{"compound": "Pt₃In₃BC", "space_group": "Amm2, orthorhombic", "method": "PBE", "density of states within about 0.2 eV of the Fermi level [states/eV per atom]": 0.429}
{"compound": "Ba₂IrO₄", "space_group": "I4/mmm, tetragonal", "system": "uniaxial strain ε = +3% along [100]", "method": "WC", "density of states within about 0.2 eV of the Fermi level [states/eV per atom]": 0.487}
{"compound": "Pb₂GeGa₅", "space_group": "P3m1, trigonal", "method": "r2SCAN", "density of states within about 0.2 eV of the Fermi level [states/eV per atom]": 0.398}
{"compound": "InAgO", "space_group": "P4/mmm", "method": "PBE", "density of states within about 0.2 eV of the Fermi level [states/eV per atom]": 0.167, "mean Fermi velocity [10⁵ m/s]": 6.978}
{"compound": "ordered Zr₀.₅Hf₀.₅Si", "space_group": "Pmmm, orthorhombic", "method": "PBE", "density of states within about 0.2 eV of the Fermi level [states/eV per atom]": 0.480}
{"compound": "Pt6GaAs", "space_group": "P4/mmm", "method": "r2SCAN+rVV10", "density of states within about 0.2 eV of the Fermi level [states/eV per atom]": 0.653}
{"compound": "Zr₂Ta₃C₅", "space_group": "R3̄m, rhombohedral", "system": "(0001) in-plane biaxial strain of -1.2%", "method": "PBEsol", "density of states within about 0.2 eV of the Fermi level [states/eV per atom]": 0.272, "energy relative to the unstrained cell [meV/atom]": 6.485, "mean in-plane stress, positive in tension [GPa]": -7.466}
{"compound": "WAl₃", "space_group": "I4/mmm, tetragonal", "method": "rev-vdW-DF2", "density of states within about 0.2 eV of the Fermi level [states/eV per atom]": 0.673, "mean Fermi velocity [10⁵ m/s]": 3.873}